Calculated properties

* orthorhombic BaAu₂SiSe₄ (I222, orthorhombic): PBEsol+D3(BJ) (remark: doubtful: it includes the strain energy of another functional's geometry) formation energy -0.63 eV/atom
* monoclinic SrMg₈Zn₄ (C2/m, monoclinic), neutral vacant Mg site (12-fold site), simulation box of 26 atoms: r2SCAN average outward breathing displacement of the defect's nearest neighbours -0.038 Å, largest host-atom relaxation distance 0.095 Å
* TiAl3Cu12 (Fmm2): PET-MAD-S 1.6 (machine-learned potential) bulk modulus B 139 GPa
* monoclinic PdNi (C2/m, monoclinic), (001) face, slab thickness = 8.6 Å: PBEsol specific surface energy 2.06 J/m²